Simulation summary

NaBa3Cu2Se3F3 (Pmmn) by HSE06 → theoretical lowest direct bandgap 2.70 eV, bandgap calculated with spin–orbit coupling (SOC) 2.66 eV, volumetric mass density 5.41 g/cm³, energy above the convex hull of competing phases 35 meV per atom